Simulation summary

compound & system & functional & remark & result \\
\hline
CH3CH* dissociation into CH3* and CH* on the Co/Si-terminated CoSi(100) surface & - & rev-vdW-DF2 & - & r‡(C–C), breaking bond 2.03 Å; magnitude of the imaginary frequency at the transition state in the rigid-slab approximation 511 cm⁻¹; net Bader charge of the adsorbate at the transition state -1.21 e; ZPVE correction to the forward barrier height -0.06 eV \\
ring opening of adsorbed cyclo[C(CC)CCC(CH3)(O)CHCH] to CH3C(O)CHCHC(CC)CC* on Ru(10-11) & - & rev-vdW-DF2 & - & r‡(C–C), breaking bond 2.05 Å; magnitude of the imaginary frequency at the transition state in the rigid-slab approximation 267 cm⁻¹; net Bader charge of the adsorbate at the transition state -1.90 e; ZPVE correction to the forward barrier height -0.04 eV \\
the reaction CHCHCHC* → CHCHC* + CH* on Ru/Si-terminated CsCl-type RuSi(110) & - & rev-vdW-DF2 & - & r‡(C–C), breaking bond 2.14 Å; magnitude of the imaginary frequency at the transition state in the rigid-slab approximation 228 cm⁻¹; net Bader charge of the adsorbate at the transition state -2.26 e; ZPVE correction to the forward barrier height -0.10 eV \\
reaction acac* → CH3C(CH)O* + CH3CO* on Al-terminated RuAl(100) & acac: acetylacetonate & rev-vdW-DF2 & - & r‡(C–C), breaking bond 2.15 Å; magnitude of the imaginary frequency at the transition state in the rigid-slab approximation 200 cm⁻¹; net Bader charge of the adsorbate at the transition state -2.47 e; ZPVE correction to the forward barrier height -0.04 eV \\
reaction C2H6* → 2 CH3* on Mo/N-terminated β-Mo2N(001) & - & rev-vdW-DF2 & - & r‡(C–C), breaking bond 2.25 Å; magnitude of the imaginary frequency at the transition state in the rigid-slab approximation 695 cm⁻¹; net Bader charge of the adsorbate at the transition state -0.47 e; ZPVE correction to the forward barrier height -0.20 eV \\
reaction star-C4* → CCC* + C* on Si-terminated PtSi(011) (axes b < a < c) & star-C4: three bare carbon atoms around a fourth & rev-vdW-DF2 & the surface itself rearranges & r‡(C–C), breaking bond 2.18 Å; magnitude of the imaginary frequency at the transition state in the rigid-slab approximation 339 cm⁻¹; net Bader charge of the adsorbate at the transition state -3.39 e; ZPVE correction to the forward barrier height -0.05 eV \\
CHCHCHCHC* dissociation into CHCHCHC* and CH* on the Al/Ni-terminated NiAl(110) surface & - & rev-vdW-DF2 & - & r‡(C–C), breaking bond 1.98 Å; magnitude of the imaginary frequency at the transition state in the rigid-slab approximation 402 cm⁻¹; net Bader charge of the adsorbate at the transition state -2.77 e; ZPVE correction to the forward barrier height -0.08 eV \\
elementary step CCCC* + * → CCC* + C* on Rh(111) & - & rev-vdW-DF2 & - & r‡(C–C), breaking bond 2.04 Å; magnitude of the imaginary frequency at the transition state in the rigid-slab approximation 381 cm⁻¹; net Bader charge of the adsorbate at the transition state -0.98 e; ZPVE correction to the forward barrier height -0.04 eV \\
elementary step CF2C(O)CC(CF3)O* + * → CF3C(O)CCO* + CF2* on Ir(211) & - & rev-vdW-DF2 & - & r‡(C–C), breaking bond 2.08 Å; magnitude of the imaginary frequency at the transition state in the rigid-slab approximation 468 cm⁻¹; net Bader charge of the adsorbate at the transition state -0.67 e; ZPVE correction to the forward barrier height -0.06 eV \\
elementary step CH2C* → CH2* + C* on NiSi(111) with mixed Ni/Si termination & - & rev-vdW-DF2 & the saddle has no imaginary mode on a rigid slab & r‡(C–C), breaking bond 2.26 Å; net Bader charge of the adsorbate at the transition state -2.43 e; ZPVE correction to the forward barrier height -0.08 eV \\
elementary step CH2C(O)CHC(C)O* + * → CH2C(O)CHCO* + C* on Co(0001) & - & rev-vdW-DF2 & - & r‡(C–C), breaking bond 2.03 Å; magnitude of the imaginary frequency at the transition state in the rigid-slab approximation 355 cm⁻¹; net Bader charge of the adsorbate at the transition state -1.62 e; ZPVE correction to the forward barrier height -0.07 eV \\
reaction CHC* → CH* + C* on Si-terminated hexagonal MoSi2(10-11) & - & rev-vdW-DF2 & - & r‡(C–C), breaking bond 1.89 Å; magnitude of the imaginary frequency at the transition state in the rigid-slab approximation 431 cm⁻¹; net Bader charge of the adsorbate at the transition state -2.90 e; ZPVE correction to the forward barrier height -0.09 eV \\
elementary step CH2CO* + * → CH2* + CO* on Mo(110) & - & rev-vdW-DF2 & - & r‡(C–C), breaking bond 1.85 Å; magnitude of the imaginary frequency at the transition state in the rigid-slab approximation 323 cm⁻¹; net Bader charge of the adsorbate at the transition state -1.26 e; ZPVE correction to the forward barrier height -0.08 eV \\
the reaction star-C4* → CCC* + C* on Si-terminated Mo3Si(110) & star-C4: three bare carbon atoms around a fourth & rev-vdW-DF2 & the surface itself rearranges & r‡(C–C), breaking bond 1.94 Å; magnitude of the imaginary frequency at the transition state in the rigid-slab approximation 420 cm⁻¹; net Bader charge of the adsorbate at the transition state -3.65 e; ZPVE correction to the forward barrier height -0.04 eV \\
TiN(100), N/Ti-terminated: CCHCHC* → 2 CHC* & - & rev-vdW-DF2 & a much lower path may exist & r‡(C–C), breaking bond 1.98 Å; magnitude of the imaginary frequency at the transition state in the rigid-slab approximation 418 cm⁻¹; net Bader charge of the adsorbate at the transition state -1.11 e; ZPVE correction to the forward barrier height -0.18 eV \\
elementary step CH3C* + * → CH3* + C* on W(110) & - & rev-vdW-DF2 & - & r‡(C–C), breaking bond 2.13 Å; magnitude of the imaginary frequency at the transition state in the rigid-slab approximation 510 cm⁻¹; net Bader charge of the adsorbate at the transition state -1.34 e; ZPVE correction to the forward barrier height -0.09 eV \\
the reaction CHCCH* → CHC* + CH* on Si-terminated IrSi(011) (axes b < a < c) & - & rev-vdW-DF2 & - & r‡(C–C), breaking bond 2.02 Å; magnitude of the imaginary frequency at the transition state in the rigid-slab approximation 463 cm⁻¹; net Bader charge of the adsorbate at the transition state -1.62 e; ZPVE correction to the forward barrier height -0.08 eV \\
fragmentation of adsorbed CH3CCH into CH3C and CH adspecies on Si-terminated TiSi2(111), Strukturbericht C54 & - & rev-vdW-DF2 & - & r‡(C–C), breaking bond 2.07 Å; magnitude of the imaginary frequency at the transition state in the rigid-slab approximation 311 cm⁻¹; net Bader charge of the adsorbate at the transition state -2.64 e; ZPVE correction to the forward barrier height -0.09 eV \\
CHCC* → CH* + C2* on Si-terminated CoSi2(111) & - & rev-vdW-DF2 & - & r‡(C–C), breaking bond 2.19 Å; magnitude of the imaginary frequency at the transition state in the rigid-slab approximation 308 cm⁻¹; net Bader charge of the adsorbate at the transition state -2.50 e; ZPVE correction to the forward barrier height -0.07 eV \\
CH2C(CH)N* → CH2CN* + CH* on Si-terminated TaSi2(10-12) & - & rev-vdW-DF2 & - & r‡(C–C), breaking bond 2.00 Å; magnitude of the imaginary frequency at the transition state in the rigid-slab approximation 257 cm⁻¹; net Bader charge of the adsorbate at the transition state -3.39 e; ZPVE correction to the forward barrier height -0.10 eV \\
dissociation of adsorbed CCHCHC into 2 adsorbed CHC on the Si-terminated NbSi2(10-12) surface & - & rev-vdW-DF2 & - & r‡(C–C), breaking bond 2.24 Å; magnitude of the imaginary frequency at the transition state in the rigid-slab approximation 205 cm⁻¹; net Bader charge of the adsorbate at the transition state -4.07 e; ZPVE correction to the forward barrier height -0.13 eV \\
the reaction CCHCHCO* → CHCHC* + CO* on Ni(111) & - & rev-vdW-DF2 & - & r‡(C–C), breaking bond 1.81 Å; magnitude of the imaginary frequency at the transition state in the rigid-slab approximation 393 cm⁻¹; net Bader charge of the adsorbate at the transition state -0.79 e; ZPVE correction to the forward barrier height -0.05 eV \\
CCHCHCHC* → CHCHC* + CHC* on Al-terminated Al3Ta(110) & - & rev-vdW-DF2 & - & r‡(C–C), breaking bond 2.33 Å; magnitude of the imaginary frequency at the transition state in the rigid-slab approximation 229 cm⁻¹; net Bader charge of the adsorbate at the transition state -4.42 e; ZPVE correction to the forward barrier height -0.14 eV \\
elementary step CH2CH* + * → CH2* + CH* on Pt(111) & - & rev-vdW-DF2 & - & r‡(C–C), breaking bond 1.90 Å; magnitude of the imaginary frequency at the transition state in the rigid-slab approximation 575 cm⁻¹; net Bader charge of the adsorbate at the transition state -0.17 e; ZPVE correction to the forward barrier height -0.09 eV \\